amorphous mixed oxide of indium, gallium and zinc in the atomic proportions 1:4:1, O atom (bonded to 3 Ga; 3.83 Å from the defect) at interstitial H (charge -1; as a hydroxyl; nearest metals Zn at 2.4 Å, Ga at 2.5 Å, In at 2.6 Å, Zn at 2.7 Å and Zn at 2.7 Å) by r²SCAN (remark: not checked against measurements; a learned potential made the glass; it may ionize in a larger cell; metals trap two of the electrons, and in HSE06 such forms are almost never as stable as charge +1; without the cell's charged background, about 0.2 eV higher per unit of positive charge; with the core hole its sign may differ) -> initial-state O 1s binding-energy shift (relative to its element's mean in the defect-free film) 0.28 eV, initial-state O 1s binding-energy shift (relative to the same atom without the defect) 0.31 eV
amorphous mixed oxide of indium, gallium and zinc in the atomic proportions 1:1:4, O atom (bonded to 1 Ga and 2 Zn; 2.95 Å from the defect) at an O vacancy holding one H (charge +1; as H on metal; the missing O was bonded to 2 Ga and 2 Zn; nearest metals Ga at 1.8 Å, Ga at 1.9 Å, Zn at 2.5 Å, Zn at 2.7 Å and Zn at 3.3 Å) by r²SCAN (remark: not checked against measurements; a learned potential made the glass; includes a lasting rearrangement of the glass; without the cell's charged background, about 0.2 eV higher per unit of positive charge; with the core hole its sign may differ) -> initial-state O 1s binding-energy shift (relative to its element's mean in the defect-free film) 0.10 eV, initial-state O 1s binding-energy shift (relative to the same atom without the defect) -0.02 eV